First-principles data

formula, symmetry, system, functional, remark, result
cubic Nb, Im-3m, "(110)[001] shear loading, all other σij = 0", r²SCAN, the structure may change to another form before the highest stress, τ_true(γ = 3%) 0.14 GPa; τ_true(γ = 3.5%) 0.11 GPa; τ_true(γ = 7%) 0.76 GPa; τ_true(γ = 10.5%) 1.97 GPa; τ_true(γ = 14%) 3.33 GPa; τ_true(γ = 17.5%) 4.83 GPa
β-Si3N4, -, "Mg_Si-Ti_Si pair, total magnetic moment 0 μB for q = 0 and 1 μB for q = -1, metastable configuration at q = -1", HSE06 + one-dimensional multiphonon theory, "one vibration describes it poorly; other routes probably dominate; such values missed their lab check badly, and real capture can be far faster", "direct multiphonon hole capture cross-section at room temperature, charge state -1 4.4e-16 cm²; direct multiphonon hole capture cross-section at 150 K, charge state -1 2.3e-17 cm²; direct multiphonon hole capture cross-section at 450 K, charge state -1 1.6e-15 cm²; hole capture coefficient Cp at room temperature by direct multiphonon capture, initial charge state -1 5e-09 cm³/s; Ea of the hole-capture cross-section σp(T) around 300 K (initial charge state q = -1) 0.10 eV"
reaction Cu(hfac)(vtms)* → Cu(CF3C(O)CC(CF3)O)(vtms)* + H* on Al-terminated θ-CuAl2(001) precovered with 1.6 hfac per nm², -, "1.83 nm² cell, hfac: hexafluoroacetylacetonate, vtms: vinyltrimethylsilane, SiC5H12", harmonic transition-state theory on r2SCAN+rVV10//rev-vdW-DF2, "the same calculation in rev-vdW-DF2 missed its lab check on clean surfaces' barriers; the surface itself rearranges; the layer rearranges into a higher form than its reference, and a lower one may exist; may be too fast, as any rise to the separated fragments isn't counted", "log10 k_fwd (s⁻¹) at 200 °C -10.6; log10 k_fwd (s⁻¹) at 300 °C -6.5; log10 k_fwd (s⁻¹) at 400 °C -3.6; common logarithm of the reaction probability per surface collision from the gas phase at 300 °C, layer blocking not included -1.7"
"Si0.5Ge0.5(100)-(2×1), with one H on each dimer atom", -, "C atom (in C2H5Zn; bonded to 3 H and C) of the adsorbed product of the step Si-H* + ZnEt2 → Si-ZnEt* + C2H6, coverage 0.82 per nm²", HSE06 ΔSCF on r2SCAN+rVV10 geometries, "its lab check passed, but had no case like this; one random arrangement of the alloy; the product may have lower forms", "C 1s core-level binding energy (CLBE, from the surface's pre-adsorption vacuum level, aligned to one measured peak) 289.25 eV"